Computed values

otherwise bare NiSi(010) slab (Pnma, with b the smallest lattice parameter) carrying 3.5 I adatoms per nm², 1.13 nm² surface cell by r2SCAN+rVV10 (remark: a rebuilt layer, which a real surface needn't reach; from a provisional projection; the starting surface has a lower form) -> mean I-Ni ICOHP (added I bonded to 1 Ni and 1 Si) -1.03 eV, mean I-Ni bond order ICOBI (added I bonded to 1 Ni and 1 Si) 0.19, mean I-Si ICOHP (added I bonded to 1 Ni and 1 Si) -3.56 eV, mean I-Si bond order ICOBI (added I bonded to 1 Ni and 1 Si) 0.64